Simulation summary

compound, symmetry, system, functional, remark, result
"H-covered GaN(0001), with one Si atom in the nearest like top site that isn't bonded to the site", -, "reaction H* + H* → H2(g) (recombinative desorption) at two neighbouring top atoms (Ga-H and Ga-H), 0.75 ML H coverage, 1.05 nm² surface cell", transition-state theory on HSE06-D3(BJ)//r²SCAN+rVV10, r2SCAN+rVV10 missed its lab check on barriers; the products lie above the transition state, log10 of the rate constant in s⁻¹ at 700 °C 2.5; log10 of the rate constant in s⁻¹ at 900 °C 4.4; log10 of the rate constant in s⁻¹ at 1100 °C 5.7
underdense amorphous InGaZnO₄ of density 5.53 g/cm³, -, "Zn atom (bonded to 4 O at 1.93 to 2.06 Å), melt-quench model no. 1, without defects", r²SCAN with semicore states, such values missed their lab check; a learned potential made the glass, ⁶⁷Zn quadrupole coupling C_Q (eQV_zz/h) -22.3 MHz
reaction Rh(acac)(cod)* → Rh(cod)* + acac* on Rh(111) precovered with 5.7 NH per nm², -, "1.57 nm² cell, acac: acetylacetonate, cod: 1,5-cyclooctadiene", rev-vdW-DF2, -, "TS Rh···O distance (bond cleavage) 2.59 Å; abs(ν_imag) at the TS, rigid slab 39 cm⁻¹; net Bader charge of the adsorbate at the transition state -0.69 e; ZPE correction to Ea,fwd -0.12 eV"
m-HfO₂, -, "Y_Hf, charge 0, spin 1/2, about C1 symmetry, nucleus: O with 2 Hf at 1.99 to 2.10 Å and 1 Y at 2.16 Å, 2.9 Å from the atom with the most spin", DFT-HSE06, "a lower, rearranged state exists", principal component of A(¹⁷O) with the smallest absolute value -0.31 MHz; intermediate-magnitude principal value of the ¹⁷O hyperfine tensor -0.60 MHz; largest-magnitude principal value of the ¹⁷O hyperfine tensor -14.1 MHz; core spin-polarisation contribution to A_iso(¹⁷O) 3.68 MHz
isolated Mo adatom on Ru(0001) under 3% biaxial tensile strain, -, -, transition-state theory on PBEsol with r²SCAN+rVV10's prefactor, not checked against measurements, hop frequency per pathway in the easiest direction at 25 °C 2400 s⁻¹; hop frequency per pathway in the easiest direction at 100 °C 160000 s⁻¹; hop frequency per pathway in the easiest direction at 250 °C 1.9e+07 s⁻¹; hop frequency per pathway in the easiest direction at 400 °C 2.6e+08 s⁻¹
H abstraction from N₂H₄* to give NH₂NH* and H* on Mo(110) bearing 1.1 PhEt per nm², -, "1.75 nm² cell, PhEt: ethylbenzene", rev-vdW-DF2, this method missed its lab check on clean surfaces' barriers; any barrier to entering the layer is left out, apparent activation energy relative to the gas-phase reactant -1.05 eV
OH-terminated 4H-SiC(0001) (one OH per surface Si atom), -, "C atom (in C5H9N2, which has no bond to the surface; bonded to H and 2 N) of reacted 1,3-dimethylimidazol-2-ylidene (turned into C5H9N2 (with H from the slab, with no bond to the surface)), at a coverage of 1.02/nm²", r²SCAN on r²SCAN+rVV10 geometries, an idealized termination; other products may be lower, "Q_Bader of C (ground state) 0.99 e; Q_Bader of C (final state, incl. core-hole charge) -0.13 e; adsorbate's uptake of Bader electrons in response to core ionisation (overstates the charge transfer) 0.11"
Pt2/Ag(111), -, no chemical reaction with the support, DFT-PBEsol, the same calculation in r2SCAN+rVV10 missed its lab check, energy of the heaped or upright form less the flat-lying form 2.08 eV
bare (111)-oriented Cu₂O surface, -, "ordered monolayer of the thiol C12H26S (R-SH → RS* + H*, R = dodecyl, H* on a surface anion), 4.84 molecules per square nanometre, with 3 in the computational cell", rev-vdW-DF2, "this kind of calculation missed its lab check; such tilts were far too large; a non-stoichiometric surface may be more stable; the molecules pull a cation off the surface, and may etch it", average tail tilt angle from the surface normal 33 degrees
gaseous SeH(NH2), -, name: amidohydridoselenium, B2GP-PLYP-D3(BJ)//ωB97X-D3(BJ), not checked against measurements, VIE 9.27 eV; adiabatic ionization potential 8.34 eV; adiabatic electron affinity (anion is a weakly bound complex of fragments) 0.16 eV; anion VDE (anion is a weakly bound complex of fragments) 2.46 eV
Si, Fd-3m, "ordered alloy with Ge on 1 of 16 Si sites, neutral Si15Ge cell of symmetry F-43m, in tension along [111], other stresses relaxed", DFT-r2SCAN, on a k-mesh that may miss the band edges, "computed band gap at 12.5% tensile strain (highest occupied to lowest unoccupied level, zero if the solute adds carriers) 0.16 eV; computed band gap at 15% tensile strain (highest occupied to lowest unoccupied level, zero if the solute adds carriers) 0.00 eV; computed band gap at 17.5% tensile strain (highest occupied to lowest unoccupied level, zero if the solute adds carriers) 0.00 eV; computed band gap at 20% tensile strain (highest occupied to lowest unoccupied level, zero if the solute adds carriers) 0.00 eV; computed band gap at 22.5% tensile strain (highest occupied to lowest unoccupied level, zero if the solute adds carriers) 0.00 eV"
gaseous OsI4, -, name: osmium tetraiodide, ωB97M-V//ωB97X-D3(BJ), -, Os 5d contribution to the hole orbital after ionisation without geometry relaxation 55 %; I 5p contribution to the hole orbital after ionisation without geometry relaxation 44 %; RMS radius of the orbital vacated by vertical ionization 2.2 Å
a-SiO₂ (4.1 OH nm⁻²) with adsorbed Mo(CO)₅ formed from Mo(CO)₆ by release of CO, -, "H2 adsorbed, A = 1.45 nm² per cell", HSE06-D3(BJ)//r²SCAN+rVV10, not checked against measurements; one patch of a glass that a learned potential made; the slab has a lower form, "molecular adsorption energy, E(surface + molecule) − E(surface) − E(molecule) -0.10 eV"
gaseous BBr2I, -, name: dibromoiodoborane, B2GP-PLYP-D3(BJ)//ωB97X-D3(BJ), not checked against measurements, vertical EA 0.47 eV; adiabatic electron affinity EA_ad 0.99 eV; vertical detachment energy of the anion 1.90 eV
neutral Fe atom interacting with a neutral Mo atom in vacuum, -, "lowest-energy state found, separate α and β spatial orbitals", scalar-relativistic Hartree-Fock, unlike r2SCAN's, net number of unpaired electrons at 0.5 Å 2; net number of unpaired electrons at 1 Å 0.00; net number of unpaired electrons at 1.5 Å 0.00
"In-Ga-Zn oxide (amorphous, 1:4:1 metal atomic ratio)", -, "Ga atom (bonded to 5 O; 3.55 Å from the defect) at interstitial H (charge -1; as H on metal; nearest metals Ga at 1.6 Å, Ga at 1.7 Å, Ga at 2.9 Å, Ga at 3.1 Å and Ga at 3.2 Å)", HSE06 on r²SCAN geometries, "such values missed their lab check; a learned potential made the glass; usually not the lowest form at this charge; the sign means little, as η is near 1", ⁷¹Ga quadrupole coupling constant (C_Q) -8.8 MHz